Calculated properties

gas-phase reaction [Lu(OEt)3]2 → 2 Lu(OEt)3
functional: a collision-limit estimate on ωB97M-V//PBE0-D3(BJ)
remark: not checked against measurements
log10 of the upper-bound first-order rate constant (s⁻¹) in the high-pressure limit at 200 °C: -9.7
log10 of the upper-bound first-order rate constant (s⁻¹) in the high-pressure limit at 300 °C: -3.8
log10 of the upper-bound first-order rate constant (s⁻¹) in the high-pressure limit at 400 °C: 0.3

gas-phase reaction Hf(OMe)3(SMe) → Hf(OMe)3 + SMe
functional: a collision-limit estimate on PBE0-D3(BJ)
remark: not checked against measurements
log10 of the upper-bound first-order rate constant (s⁻¹) in the high-pressure limit at 200 °C: -19.8
log10 of the upper-bound first-order rate constant (s⁻¹) in the high-pressure limit at 300 °C: -12.7
log10 of the upper-bound first-order rate constant (s⁻¹) in the high-pressure limit at 400 °C: -7.8

gas-phase reaction NbBr5 → NbBr4 + Br
functional: a collision-limit estimate on CCSD(T)//PBE0-D3(BJ)
remark: not checked against measurements
log10 of the upper-bound first-order rate constant (s⁻¹) in the high-pressure limit at 200 °C: -5.7
log10 of the upper-bound first-order rate constant (s⁻¹) in the high-pressure limit at 300 °C: -1.8
log10 of the upper-bound first-order rate constant (s⁻¹) in the high-pressure limit at 400 °C: 1.0

the gas-phase reaction [ZnH(OiPr)]2 → 2 ZnH(OiPr)
functional: a collision-limit estimate on r²SCAN-D4//PBE0-D3(BJ)
remark: not checked against measurements
log10 of the upper-bound first-order rate constant (s⁻¹) in the high-pressure limit at 200 °C: 0.4
log10 of the upper-bound first-order rate constant (s⁻¹) in the high-pressure limit at 300 °C: 3.6
log10 of the upper-bound first-order rate constant (s⁻¹) in the high-pressure limit at 400 °C: 5.8

gas-phase reaction MoO2(acac)2 → MoO2(acac) + acac, acac: acetylacetonato
functional: a collision-limit estimate on r²SCAN-D4//PBE0-D3(BJ)
remark: not checked against measurements
log10 of the upper-bound first-order rate constant (s⁻¹) in the high-pressure limit at 200 °C: -14.5
log10 of the upper-bound first-order rate constant (s⁻¹) in the high-pressure limit at 300 °C: -8.3
log10 of the upper-bound first-order rate constant (s⁻¹) in the high-pressure limit at 400 °C: -3.9

the gas-phase reaction SeH(OMe) → SeH + OMe
functional: a collision-limit estimate on ωB97M-V//PBE0-D3(BJ)
remark: not checked against measurements
log10 of the upper-bound first-order rate constant (s⁻¹) in the high-pressure limit at 200 °C: -5.4
log10 of the upper-bound first-order rate constant (s⁻¹) in the high-pressure limit at 300 °C: -1.5
log10 of the upper-bound first-order rate constant (s⁻¹) in the high-pressure limit at 400 °C: 1.2

the gas-phase reaction InF3(PMe3) → InF3 + PMe3
functional: a collision-limit estimate on CCSD(T)//PBE0-D3(BJ)
remark: not checked against measurements
log10 of the upper-bound first-order rate constant (s⁻¹) in the high-pressure limit at 200 °C: 0.2
log10 of the upper-bound first-order rate constant (s⁻¹) in the high-pressure limit at 300 °C: 3.1
log10 of the upper-bound first-order rate constant (s⁻¹) in the high-pressure limit at 400 °C: 5.2

gas-phase reaction PdI → Pd + I
functional: a collision-limit estimate on CCSD(T)//PBE0-D3(BJ)
remark: not checked against measurements
log10 of the upper-bound first-order rate constant (s⁻¹) in the high-pressure limit at 200 °C: -7.3
log10 of the upper-bound first-order rate constant (s⁻¹) in the high-pressure limit at 300 °C: -3.6
log10 of the upper-bound first-order rate constant (s⁻¹) in the high-pressure limit at 400 °C: -1.0

the gas-phase reaction GeF2 → GeF + F
functional: a collision-limit estimate on PBE0-D3(BJ)
remark: not checked against measurements
log10 of the upper-bound first-order rate constant (s⁻¹) in the high-pressure limit at 200 °C: -42.8
log10 of the upper-bound first-order rate constant (s⁻¹) in the high-pressure limit at 300 °C: -32.5
log10 of the upper-bound first-order rate constant (s⁻¹) in the high-pressure limit at 400 °C: -25.2

gas-phase reaction Ni(CO)3(PMe3) → Ni(CO)2(PMe3) + CO
functional: a collision-limit estimate on r²SCAN-D4//PBE0-D3(BJ)
remark: not checked against measurements
log10 of the upper-bound first-order rate constant (s⁻¹) in the high-pressure limit at 200 °C: 1.6
log10 of the upper-bound first-order rate constant (s⁻¹) in the high-pressure limit at 300 °C: 4.6
log10 of the upper-bound first-order rate constant (s⁻¹) in the high-pressure limit at 400 °C: 6.7

the gas-phase reaction Si(GeH3)(OMe)3 → Si(OMe)3 + GeH3
functional: a collision-limit estimate on PBE0-D3(BJ)
remark: not checked against measurements
log10 of the upper-bound first-order rate constant (s⁻¹) in the high-pressure limit at 200 °C: -16.2
log10 of the upper-bound first-order rate constant (s⁻¹) in the high-pressure limit at 300 °C: -10.2
log10 of the upper-bound first-order rate constant (s⁻¹) in the high-pressure limit at 400 °C: -6.0

gas-phase reaction SnMe3(OtBu) → SnMe3 + OtBu
functional: a collision-limit estimate on CCSD(T)//PBE0-D3(BJ)
remark: not checked against measurements
log10 of the upper-bound first-order rate constant (s⁻¹) in the high-pressure limit at 200 °C: -20.4
log10 of the upper-bound first-order rate constant (s⁻¹) in the high-pressure limit at 300 °C: -13.4
log10 of the upper-bound first-order rate constant (s⁻¹) in the high-pressure limit at 400 °C: -8.6

gas-phase reaction Mo(NtBu)2Br2 → Mo(NtBu)2Br + Br
functional: a collision-limit estimate on ωB97M-V//PBE0-D3(BJ)
remark: not checked against measurements
log10 of the upper-bound first-order rate constant (s⁻¹) in the high-pressure limit at 200 °C: -19.0
log10 of the upper-bound first-order rate constant (s⁻¹) in the high-pressure limit at 300 °C: -12.6
log10 of the upper-bound first-order rate constant (s⁻¹) in the high-pressure limit at 400 °C: -8.1

gas-phase reaction SiH3 → SiH2 + H
functional: a collision-limit estimate on ωB97M(2)//PBE0-D3(BJ)
remark: not checked against measurements
log10 of the upper-bound first-order rate constant (s⁻¹) in the high-pressure limit at 200 °C: -15.5
log10 of the upper-bound first-order rate constant (s⁻¹) in the high-pressure limit at 300 °C: -9.9
log10 of the upper-bound first-order rate constant (s⁻¹) in the high-pressure limit at 400 °C: -6.1

gas-phase reaction InH2(NH2) → InH2 + NH2
functional: a collision-limit estimate on ωB97M(2)//PBE0-D3(BJ)
remark: not checked against measurements
log10 of the upper-bound first-order rate constant (s⁻¹) in the high-pressure limit at 200 °C: -18.9
log10 of the upper-bound first-order rate constant (s⁻¹) in the high-pressure limit at 300 °C: -12.6
log10 of the upper-bound first-order rate constant (s⁻¹) in the high-pressure limit at 400 °C: -8.1

gas-phase reaction PH2(NCO) → PH2 + NCO
functional: a collision-limit estimate on ωB97M-V//PBE0-D3(BJ)
remark: not checked against measurements
log10 of the upper-bound first-order rate constant (s⁻¹) in the high-pressure limit at 200 °C: -21.0
log10 of the upper-bound first-order rate constant (s⁻¹) in the high-pressure limit at 300 °C: -14.2
log10 of the upper-bound first-order rate constant (s⁻¹) in the high-pressure limit at 400 °C: -9.5

gas-phase reaction WF5(NMe2) → WF5 + NMe2
functional: a collision-limit estimate on PBE0-D3(BJ)
remark: not checked against measurements
log10 of the upper-bound first-order rate constant (s⁻¹) in the high-pressure limit at 200 °C: -11.9
log10 of the upper-bound first-order rate constant (s⁻¹) in the high-pressure limit at 300 °C: -6.3
log10 of the upper-bound first-order rate constant (s⁻¹) in the high-pressure limit at 400 °C: -2.4

gas-phase reaction SiMe(OMe)3 → Si(OMe)3 + Me
functional: a collision-limit estimate on PBE0-D3(BJ)
remark: not checked against measurements
log10 of the upper-bound first-order rate constant (s⁻¹) in the high-pressure limit at 200 °C: -25.1
log10 of the upper-bound first-order rate constant (s⁻¹) in the high-pressure limit at 300 °C: -17.5
log10 of the upper-bound first-order rate constant (s⁻¹) in the high-pressure limit at 400 °C: -12.3

the gas-phase reaction Ga(vinyl)3 → Ga(vinyl)2 + vinyl
functional: a collision-limit estimate on PBE0-D3(BJ)
remark: not checked against measurements
log10 of the upper-bound first-order rate constant (s⁻¹) in the high-pressure limit at 200 °C: -18.6
log10 of the upper-bound first-order rate constant (s⁻¹) in the high-pressure limit at 300 °C: -12.0
log10 of the upper-bound first-order rate constant (s⁻¹) in the high-pressure limit at 400 °C: -7.3

gas-phase reaction LaF2 → LaF + F
functional: a collision-limit estimate on r²SCAN-D4//PBE0-D3(BJ)
remark: not checked against measurements
log10 of the upper-bound first-order rate constant (s⁻¹) in the high-pressure limit at 200 °C: -56.4
log10 of the upper-bound first-order rate constant (s⁻¹) in the high-pressure limit at 300 °C: -43.9
log10 of the upper-bound first-order rate constant (s⁻¹) in the high-pressure limit at 400 °C: -35.1

the gas-phase reaction GePh4 → GePh3 + Ph
functional: a collision-limit estimate on r²SCAN-D4//PBE0-D3(BJ)
remark: not checked against measurements
log10 of the upper-bound first-order rate constant (s⁻¹) in the high-pressure limit at 200 °C: -17.1
log10 of the upper-bound first-order rate constant (s⁻¹) in the high-pressure limit at 300 °C: -10.5
log10 of the upper-bound first-order rate constant (s⁻¹) in the high-pressure limit at 400 °C: -5.9

gas-phase reaction [ZnFCl]2 → 2 ZnFCl
functional: a collision-limit estimate on CCSD(T)//PBE0-D3(BJ)
remark: not checked against measurements
log10 of the upper-bound first-order rate constant (s⁻¹) in the high-pressure limit at 200 °C: 1.3
log10 of the upper-bound first-order rate constant (s⁻¹) in the high-pressure limit at 300 °C: 4.2
log10 of the upper-bound first-order rate constant (s⁻¹) in the high-pressure limit at 400 °C: 6.2

gas-phase reaction [Ba(NEt2)2]2 → 2 Ba(NEt2)2
functional: a collision-limit estimate on ωB97M(2)//PBE0-D3(BJ)
remark: not checked against measurements
log10 of the upper-bound first-order rate constant (s⁻¹) in the high-pressure limit at 200 °C: -0.6
log10 of the upper-bound first-order rate constant (s⁻¹) in the high-pressure limit at 300 °C: 3.2
log10 of the upper-bound first-order rate constant (s⁻¹) in the high-pressure limit at 400 °C: 5.9

gas-phase reaction GaMe2(NEt2) → GaMe2 + NEt2
functional: a collision-limit estimate on PBE0-D3(BJ)
remark: not checked against measurements
log10 of the upper-bound first-order rate constant (s⁻¹) in the high-pressure limit at 200 °C: -14.9
log10 of the upper-bound first-order rate constant (s⁻¹) in the high-pressure limit at 300 °C: -8.9
log10 of the upper-bound first-order rate constant (s⁻¹) in the high-pressure limit at 400 °C: -4.6